Calculations on ZnAl4As4Se (space group R3m) with r2SCAN+rVV10 yield a density of 4.04 g/cm^3, a ΔE vs. competing phases of 3 meV/atom and a cohesive energy E_c of 3.81 eV per atom.
Calculations on the (10-10) facet of hexagonal palladium monotelluride with r2SCAN (remark: on (10−10), next to Pd) yield a ΔE‡_diss(H2S*, r²SCAN) of 0.86 eV, an activation barrier E_a for dissociative adsorption of H2S(g) calculated with the r2SCAN functional of 0.72 eV and a r²SCAN transition state energy for dissociative chemisorption of H2S of 0.722 eV.
Calculations on the (001) surface of SrCaCu2 (space group Pmma) with RPBE yield a RPBE ΔE_ads(*H) of -0.156 eV, a DFT-RPBE CO adsorption energy of -0.81 eV and a DFT-RPBE adsorption energy of atomic hydrogen minus that of CO of 0.65 eV.
With r2SCAN+rVV10, we obtain for the (11-26) facet of Bi2AsSe (space group R-3m) a specific surface energy of 0.32 J m⁻².
With HSE06, we obtain for Sr2GaO3Br (space group P4/nmm) a theoretical minimum direct energy gap of 4.42 eV.
Calculations on Ca3Y4S8 (space group R-3m) with r2SCAN yield an average volume per atom of 23.3 Å3/atom.
With RPBE, we obtain for the (101) facet of Zr4AlSi (space group I422) a non-dissociative N2 adsorption energy with the RPBE functional of -2.53 eV.
With r2SCAN, we obtain for Ti4Ni2As3 (space group Amm2) an average volume per atom of 14.4 Å3/atom.
With HSE06, we obtain for AgMn16Cr7O32 (space group P-1) (remark: the magnetic order is undecided) a largest atomic magnetic moment of 4.07 μB, a magnetization of 0.06 T and an energy of the lowest non-ferromagnetic order relative to the ferromagnetic state of -36 meV per magnetic atom.
Calculations on a neutral La vacancy in SrLa2Se4 (space group I-42d) (La-rich) with r2SCAN+rVV10 yield an E_f of 8.43 eV.
With r2SCAN, we obtain for the (113) facet of LiAg7 (space group P4/mmm) a specific surface energy of 0.97 J m⁻².
With r2SCAN, we obtain for Nb4VSi3 (space group I4/mcm) (remark: the magnetic order is undecided) a largest atomic magnetic moment of 0.40 μB, a magnetization of 0.00 T, a Fermi-level spin polarization magnitude of 0.00 % and an energy of the lowest non-ferromagnetic order relative to the ferromagnetic state of -1 meV per magnetic atom.